When Sr5Ga2Bi (space group I4/mcm) is calculated with r²SCAN, the Fermi-level density of states g(E_F) in the presence of SOC is 0.38 per eV per atom.
We ran r²SCAN on SrCaSn2 (space group #123) and found that its Fermi-level density of states g(E_F) in the presence of SOC is 0.28 per eV per atom.
We ran r²SCAN on CrUOSe2 (space group C2/m) and found that its Fermi-level density of states g(E_F) in the presence of SOC is 0.67 per eV per atom.
We ran r²SCAN on BaAg5Sn2 (space group #71) and found that its Fermi-level density of states g(E_F) in the presence of SOC is 0.35 per eV per atom.